Simulation summary

As measured, BF3 (phase not stated) has a density of 1.87 g/cm³ (143 K, solid, relative density).
Task: estimate the r2SCAN+rVV10 result for boron trifluoride (space group P2$_{1}$/c, no. 14).
Answer: ρ$_{calc}$ 2.26 g cm⁻³, decomposition energy ΔE$_{d}$ (compound minus competing phases) -1086 meV/atom and cohesive energy per atom 5.22 eV per atom

Task: estimate the DFT (r2SCAN) result for CoNiPd2 (space group P-6m2).
Answer: volume per atom 13.1 A^3/atom

Task: estimate the r2SCAN+rVV10 result for Ga2TeSe (space group Cm).
Answer: net magnetization 0.00 μB per atom

Q: What does PBEsol+DMFT at 600 K with a fixed double counting, paramagnetic give for MgFeAs (space group P4/nmm, no. 129) (double counting: fixed, bands: pbesol, kelvin: 600)?
A: The PM-state E$_{gap}$ (DMFT) is 0.0 eV, the m*/m$_{DFT}$ from DMFT is 1.46, the linear specific-heat coefficient γ (DMFT, per f.u.) is 9.3 mJ/(mol K²), the largest long-lived local moment along one axis in paramagnetic DMFT is 0.42 μB and the largest DMFT instantaneous on-site magnetic moment (z component) is 1.74 μB.

Q: What does a learned potential, on a structure that the potential relaxed and DFT didn't give for Hf6Mn3Ni (space group P4/mmm)?
A: The volume of the MLFF-optimized structure without DFT optimization is 17.26 A^3/atom, the E$_{f}$ (MLIP energy and geometry, not DFT-relaxed) is -0.105 eV per atom and the ΔE$_{MLIP}$ vs. competing phases (MLIP-relaxed, not DFT-relaxed) is 96 meV/atom.

Task: estimate the DFT (r2SCAN) result for the cubic tetraarsenic hexoxide (110) surface.
Answer: γ$_{surf}$ 0.07 J m⁻²

Task: estimate the DFT (r2SCAN) result for MgRu$_{5}$ (space group P$\bar{6}$m2, no. 187).
Answer: calculated VBM–CBM gap 0.00 eV

Task: estimate the r2SCAN+rVV10 result for CoFeSe$_{3}$ (space group P2$_{1}$/m, no. 11).
Answer: formation energy -0.30 eV per atom

Task: estimate the DFT (r2SCAN) result for AuGeNbO$_{5}$ (space group P2$_{1}$/c, no. 14).
Answer: volume per atom 11.4 A^3/atom

Q: What does DFT (r2SCAN) give for yttrium scandate (space group R3c, no. 161)?
A: The K$_{0}$ is 157 GPa.

Q: What does DFT (r2SCAN) give for technetium trioxide (space group Pnma, no. 62)?
A: The volume per atom is 12.6 A^3/atom.

Q: What does DFT (r2SCAN) give for W$_{2}$FeSn (space group I4/mmm, no. 139)?
A: The formation energy is 0.07 eV per atom.

Q: What does DFT (r2SCAN) give for Co$_{23}$Ni$_{3}$ (space group P$\bar{4}$3m, no. 215)?
A: The volume per atom is 10.9 A^3/atom.

Task: estimate the r2SCAN+rVV10 result for ScSiBi$_{4}$ (space group C2/m, no. 12).
Answer: volume per atom 30.1 A^3/atom

Task: estimate the DFT (r2SCAN) result for Mg$_{3}$Mo (space group P4/nmm, no. 129).
Answer: ρ$_{calc}$ 3.37 g cm⁻³, decomposition energy ΔE$_{d}$ (compound minus competing phases) 28 meV/atom, cohesive energy per atom 2.66 eV per atom and total DOS at the Fermi energy 0.48 per eV per atom

Experimentally, Ni3Si (Pm-3m) has a density of 7.91 g/cm³ (X-ray).
Task: estimate the DFT (r2SCAN) result for L12 trinickel silicide.
Answer: ρ$_{calc}$ 8.15 g cm⁻³, decomposition energy ΔE$_{d}$ (compound minus competing phases) -19 meV/atom, cohesive energy per atom 5.09 eV per atom and total DOS at the Fermi energy 0.51 per eV per atom